{"formula": "GdTa3O9", "sg": "C2/m, monoclinic", "case": "V_Ta^{0}, Ta-rich chemical potentials, position 8j, (x, y, z) = (0.03, 0.25, 0.26)", "xc": "r2SCAN meta-GGA", "formation energy [eV]": 15.23}